Simulation summary

Formula, Case, Theory, Remark, Result
atomic Br adsorbed on Hf/N-terminated HfN(100), -, rev-vdW-DF2, this method missed its lab check; the program warned about an electronic state, "surface binding energy of the adsorbate, Eb (negative if bound) -4.26 eV; energy of formation from HBr(g) and H2(g) -2.57 eV"
"EtOH adsorbed on bare α-quartz SiO2(0001), closed by siloxane bridges", "not dissociated, surface concentration 0.70E14 cm-2", rev-vdW-DF2//r²SCAN+rVV10, not checked against measurements, "adsorption energy, negative when adsorption is favourable -0.27 eV"